{"formula": "triclinic Be15 Ge15 In2 N32", "sg": "P1, triclinic", "xc": "DFT-PBEsol", "magnetic moment [μB/atom]": 0.0}
{"formula": "tetragonal Bi1 Hf1 Na1 Ta6", "sg": "P4/nmm, tetragonal", "xc": "DFT-r2SCAN", "magnetic moment [μB/atom]": 0.0}
{"formula": "hexagonal Na1 Ta1 Te2", "sg": "P6_3/mmc, hexagonal", "xc": "DFT-r2SCAN", "magnetic moment [μB/atom]": 0.0}
{"formula": "triclinic Au1 Hf15 O32", "sg": "P1, triclinic", "xc": "DFT-r2SCAN", "magnetic moment [μB/atom]": 0.0}